DFT results

Q: What does PET-OMat-S (machine-learned potential) give for Ni<sub>6</sub>VTa (space group No. 25) (+1.2% (010) biaxial strain)?
A: The average volume per atom is 11.9 Å³ per atom.

Task: estimate the r²SCAN result for Cr3Al4In4 (space group Cm) (remark: not the ground state).
Answer: length of lattice vector a 9.465 Å, unit-cell parameter b 4.029 Å, lattice parameter c 10.69 Å, ρ 6.022 g/cc, average nearest-neighbor distance ⟨d<sub>NN</sub>⟩ 2.833 Å and conventional unit cell angle β 102.0 °

Task: estimate the HSE06 result for Co5PdGe3 (space group Amm2).
Answer: electronic DOS in a window of about ±0.2 eV centered on the Fermi energy 0.193 states/eV per atom, spin polarization near E<sub>F</sub> 28.26 % and largest single-site spin moment (m<sub>max</sub>) 1.802 μ_B

Task: estimate the PET-OMat-S (machine-learned potential) result for ZrCa<sub>2</sub>S<sub>2</sub>Se<sub>2</sub> (space group No. 139).
Answer: wavenumber of the lowest-lying optical phonon at the Brillouin zone centre (negative if imaginary) -72.45 cm^-1

Q: What does PBEsol give for Pd<sub>8</sub>Pt<sub>2</sub>Mn (space group No. 12) (ISPIN = 1)?
A: The length of lattice vector a is 13.91 Å, the unit-cell parameter b is 3.838 Å, the lattice parameter c is 6.081 Å, the ρ is 13.72 g/cc and the average nearest-neighbor distance ⟨d<sub>NN</sub>⟩ is 2.669 Å.

Task: estimate the vdW-DF result for Rh<sub>3</sub>ScZr<sub>2</sub> (space group No. 71) (remark: doubtful: it includes the strain energy of another functional's geometry).
Answer: formation energy -0.89 eV/atom

Q: What does r²SCAN give for Ta6FeBi2 (space group P-62m)?
A: The electronic DOS in a window of about ±0.2 eV centered on the Fermi energy is 0.609 states/eV per atom.

Q: What does HSE06 give for Y3LuSc2O9 (space group P3m1)?
A: The formation energy is -3.66 eV/atom.

Task: estimate the r²SCAN+rVV10 result for Sn2TiSe6 (space group P-31m).
Answer: formation energy -0.66 eV/atom

Task: estimate the HSE06 result for CdCu<sub>2</sub>SiSe<sub>2</sub>Te<sub>2</sub> (space group No. 5) (constrained to the Cu<sub>2</sub>CdSiS<sub>2</sub>Te<sub>2</sub> lattice).
Answer: calculated lowest direct bandgap 1.623 eV and median optical transition energy 5.097 eV

Q: What does HSE06 give for Al<sub>2</sub>NiPt (space group No. 119)?
A: The average volume per atom is 13.2 Å³ per atom.

Task: estimate the PBEsol result for PdRh<sub>2</sub>Cu<sub>4</sub>Cr (space group No. 115).
Answer: electronic DOS in a window of about ±0.2 eV centered on the Fermi energy 0.780 states/eV per atom, spin polarization near E<sub>F</sub> 44.17 % and largest single-site spin moment (m<sub>max</sub>) 1.763 μ_B

When unstrained Cu3AsSe4 (I-42m) is measured, the band gap is 0.88 eV (298 K).
Task: estimate the HSE06 result for famatinite-type Cu<sub>3</sub>AsSe<sub>4</sub> (applied [100]–[001] shear of +1.8%).
Answer: calculated band gap 0.00 eV

Task: estimate the PBEsol result for Ni<sub>2</sub>PtIr<sub>3</sub> (space group No. 156) (remark: doubtful).
Answer: magnetocrystalline anisotropy energy E<sub>MCA</sub> (positive favors an easy axis) 0.032 meV atom⁻¹ and volumetric magnetocrystalline anisotropy K<sub>mc</sub> (positive for easy axis, negative for easy plane) 0.382 MJ/m³

Task: estimate the r²SCAN result for YCa<sub>2</sub>O<sub>3</sub> (space group No. 164).
Answer: incompressibility 131 GPa

Q: What does EAM (force field) give for Cu<sub>8</sub>Co (space group No. 139)?
A: The incompressibility is 134 GPa.

Q: What does HSE06 give for GaPd<sub>5</sub> (space group No. 59)?
A: The average volume per atom is 14.7 Å³ per atom.

Q: What does r²SCAN give for GaCu<sub>2</sub>Ni<sub>3</sub> (space group No. 65) (+1% strain applied along the [001] axis)?
A: The electronic DOS in a window of about ±0.2 eV centered on the Fermi energy is 0.547 states/eV per atom, the strain energy per atom is 0.242 meV atom⁻¹ and the uniaxial stress (tension positive) is 0.578 GPa.

Task: estimate the r²SCAN result for Sc<sub>3</sub>O<sub>4</sub>Br (space group No. 123) (remark: doubtful).
Answer: m<sub>h</sub>* (harmonic average over directions) 0.954 m_0

Q: What does r²SCAN give for Ga<sub>3</sub>ZnPt<sub>4</sub>Y<sub>2</sub> (space group No. 115) (remark: doubtful: two programs disagree under PBEsol)?
A: The refractive index at 193 nm is 1.460.

Task: estimate the MACE-MPA-0 (machine-learned potential) result for GaPd<sub>2</sub>Ba (space group No. 166) (-0.5% (0001) biaxial strain).
Answer: strain energy per atom 0.468 meV atom⁻¹ and mean biaxial stress (tension positive) -0.620 GPa

Q: What does optB88-vdW give for NiMo<sub>3</sub>W<sub>2</sub> (space group No. 47) (remark: doubtful: it includes the strain energy of another functional's geometry)?
A: The formation energy is 0.30 eV/atom.

Q: What does SevenNet-l3i5+D3(BJ) (machine-learned potential) give for C<sub>4</sub>H<sub>9</sub>PO<sub>4</sub>S (space group No. 7)?
A: The average volume per atom is 10.3 Å³ per atom.

Task: estimate the HSE06 result for AuNaTe (space group No. 194).
Answer: calculated lowest direct bandgap 0.170 eV